Formula & Case & Method & Remark & ¹¹⁵In isotropic hyperfine coupling constant [MHz] & Weakest principal hyperfine coupling to the indium-115 nucleus [MHz] & Intermediate-magnitude principal value of the ¹¹⁵In hyperfine tensor [MHz] & ¹¹⁵In A-tensor principal value (largest by absolute value) [MHz] \\
\hline
a-InGaZnO4 model prepared by cooling at 3 K/ps & In atom (neighbours O at 2.12, 2.12, 2.13, 2.19, 2.49 and 2.52 Å; nearest metal Zn at 3.00 Å; 4.62 Å from the defect) at an O vacancy (charge +1; the missing O was bonded to 2 In and 1 Ga; nearest metals In at 2.0 Å, Ga at 2.0 Å, In at 2.1 Å, Ga at 3.3 Å and Zn at 3.5 Å) & LAK on r2SCAN geometries & not checked against measurements; a learned potential made the glass; it may ionize in a larger cell; the isotropic part lacks core polarization; this form is never the stable one in HSE06 & 73.6 & 72.0 & 72.2 & 76.6 \\